DFT results

Task: estimate the HSE06 result for CuCd₂GaS₄ (space group No. 121).
Answer: formation energy -0.7 eV per atom